- tin(IV) sulfide (SnS2) [Fd-3m], gallium-for-tin substitution (GaSn): r2SCAN with HSE06 band edges 0–0 transition energy for electron capture starting from charge state 0 1.41 eV, reorganization energy for electron capture by the q = 0 defect 0.66 eV, average phonon energy for electron capture in charge state 0 27 meV, lower bound to the Huang-Rhys S factor for electron capture at a centre in charge state 0 24.5, classical nonradiative multiphonon (NMP) barrier for electron capture in charge state 0 0.21 eV, vertical emission energy for radiative electron capture by the 0 state 0.75 eV
- zinc tin antimonide (ZnSnSb2) [I-42d], antimony vacancy (VSb), under the most favorable growth conditions for the defect: r2SCAN+rVV10 with HSE06 band edges defect formation energy at mid-gap 1.40 eV
- CaCo2Si2(103) slab [I4/mmm], outermost layer Co, subsurface Si: r²SCAN direction-averaged surface stress (tensile positive) -0.5 N/m
- Ca2BiO2(AsO4) [Cmc2_1], molybdenum-for-arsenic substitution (MoAs), under the most favorable growth conditions for the defect: r2SCAN with HSE06 band edges formation energy E_f of the defect with charge +1 for a Fermi level at the top of the valence band -1.84 eV, formation energy E_f of the defect with charge 0 for a Fermi level at the top of the valence band 1.14 eV, formation energy E_f of the defect with charge -1 for a Fermi level at the top of the valence band 4.89 eV
- SrBi2O4 [C2/m], (100) surface, ending in Bi over 2 O, from the bulk band edges: r2SCAN+rVV10 conduction band minimum below the vacuum level 1.73 eV
- MnFe(BO3)2(102) slab [P-1], outermost layer O, subsurface O and MnFeB2O2: r2SCAN+U direction-averaged surface stress (tensile positive) 2.9 N/m
- Ca3Al2P4 [C2/c], magnesium-for-aluminum substitution (MgAl), under the most favorable growth conditions for the defect: r2SCAN with HSE06 band edges formation energy E_f of the defect with charge +1 for a Fermi level at the top of the valence band 1.66 eV, formation energy E_f of the defect with charge 0 for a Fermi level at the top of the valence band 1.17 eV, formation energy E_f of the defect with charge -1 for a Fermi level at the top of the valence band 1.19 eV
- AgScS2(10-12) slab [P-3m1], outermost layer S, subsurface AgSc, from the bulk band edges: HSE06 ionization potential (IP) 6.09 eV